Calculated properties

According to r²SCAN, the (111) face of CdCr2Te4 (space group Fd-3m) has a specific surface energy of 0.6 J/m².

At the r2SCAN+rVV10 level, the (10-11) face of LiBaSb (space group P63/mmc) (remark: perhaps lowered by a distortion) shows a specific surface energy of 0.7 J/m².

At the r²SCAN level, the (001) surface of Zr4TiSnO12 (space group P21) shows a specific surface energy of 1.4 J/m².

At the r²SCAN level, the (111) face of GeClF (space group P213) shows a specific surface energy of 0.0 J/m².

At the r²SCAN level, the (102) face of CuZn2GaS4 (space group I-4) shows a specific surface energy of 0.6 J/m².

According to r²SCAN, the (221) face of PtZn4 (space group P213) has a specific surface energy of 1.1 J/m².

At the r2SCAN+rVV10 level, the (001) face of Si4B30As4P (space group P-1) shows a specific surface energy of 1.7 J/m².

According to r²SCAN, the (10-11) face of Rb2BaPb2UO9 (space group P-3c1) (remark: may be polar) has a specific surface energy of 0.9 J/m².

At the r²SCAN level, the (210) face of B2 RuAl (space group Pm-3m) shows a specific surface energy of 2.7 J/m².

According to r2SCAN+rVV10, the (02-21) face of Sr4Ga8Ge15 (space group R3) (remark: may be polar) has a specific surface energy of 1.0 J/m².

According to r²SCAN, the (110) face of half-Heusler MnIrSb has a specific surface energy of 1.3 J/m².

At the r²SCAN level, the (100) face of Y4InS3 (space group Pm-3m) shows a specific surface energy of 0.7 J/m².